First-principles data

Formula	Symmetry	Case	measured	Theory	Remark	Calculated bandgap [eV]
Mg2AuSn	P4/mmm	(110) surface, 9.2 Å film	-	HSE03+SOC	-	0.00
NiCu2Al3	P4/mmm	-	-	HSE03	-	0.00
C40 TaSi$_2$ (11-20) surface	-	5.6 Å film	bulk TaSi2 (P6222): band gap = 0 eV (a metal, no gap)	HSEsol	-	0.00
Ta$_4$Mn$_6$NiAu	P-3m1, trigonal	-	-	HSEsol	-	0.00
Pd7Cu5	C2/m	(100) surface, 7.2 Å film	-	vdW-DF-cx	-	0.00
Mg$_4$Zn$_3$CdS$_8$	P1, triclinic	-	-	DFT-HSE06	-	3.58
Na$_2$CdSiSe$_4$	I-42m, tetragonal	-	-	DFT-HSE06	-	2.78
AgCl	P4$_2$/mnm, tetragonal	-	AgCl (face-centred cubic, Fm-3m): band gap = 3.3 eV	DFT-HSE06	-	2.62
BaMnAs$_2$O$_8$ (110) surface	C2/m, monoclinic	8.9 Å film	-	DFT-PBEsol	not the ground state	1.06
Zr6C2O	Pnnm	(010) surface, 8.5 Å film	-	DFT-HSE06	-	0.00
RbCdSbBr6	P312	-	-	DD-r2SCANH	-	4.78
MgSn$_2$ (110) surface	C2/m, monoclinic	12.3 Å film	-	DFT-PBEsol	-	0.00
Ta$_3$Mo$_4$	-	(001) slab, about 11 Å thick ({100} on the underlying cubic axes), with W for the outermost Mo	-	DFT-HSE06	-	0.00
RhIr$_2$Te$_6$ (110) surface	C2/m, monoclinic	7.9 Å film	-	HISS	-	0.00
CdMg$_3$S$_3$Se	Amm2, orthorhombic	-	-	DFT-HSE06	-	2.98
YNbIr$_2$Sb$_2$ (110) surface	Pmn2$_1$, orthorhombic	8.0 Å film	-	DFT (LDA)	doubtful: the gap is so narrow that the bands may be crossed or inverted	0.08
TaMoCo5Al	Amm2	-	-	HISS	-	0.00
LaNi$_2$Ga (10-10) surface	P6$_3$/mmc, hexagonal	10.8 Å film	-	DFT-HSE06	-	0.00
ZnSnAsSb	Cc	-	-	DFT-HSE06	-	0.44
MnVCo$_4$Sn$_6$	Immm, orthorhombic	-	-	PBEsol+DMFT	-	0.00
La$_2$PdNiCu (110) surface	P2$_1$/m, monoclinic	14.1 Å film	-	DFT-HSE06	-	0.00
YWN$_2$ (001) surface	Pnma, orthorhombic	15.6 Å film	-	r2SCAN+D3(BJ)-ATM	-	0.00
RbCdBiBr$_6$	P312, trigonal	-	-	LAK	-	4.07
Rb2NaMnF6	I4/mmm	(100) surface, 5.9 Å film	-	HISS	-	5.45
Ru$_4$Pd$_2$Ni$_2$Si$_5$Ge$_3$	Cm, monoclinic	-	-	DFT-r2SCAN	-	0.00
Li$_3$NbO$_4$	I4/mmm, tetragonal	-	-	rev-vdW-DF2	-	1.09
Zr$_3$Ti$_3$Ge$_2$Si	P-62m, hexagonal	-	-	HISS	-	0.00
RuFeSi (100) surface	Cmcm, orthorhombic	5.7 Å film	-	DFT-HSE06	-	0.00
BaGeOsO$_6$ (11-20) surface	P312, trigonal	10.3 Å film	-	DFT-PBEsol	-	0.40
FrYO$_2$ (11-20) surface	P6$_3$/mmc, hexagonal	8.9 Å film	-	r2SCAN+D3(BJ)	-	1.98
Zr$_2$AlN (11-20) surface	R-3m, rhombohedral	4.8 Å film	-	DFT-r2SCAN	-	0.00
Zr$_2$CoNi$_2$PdGe$_3$	Amm2, orthorhombic	-	-	MGGAC	-	0.00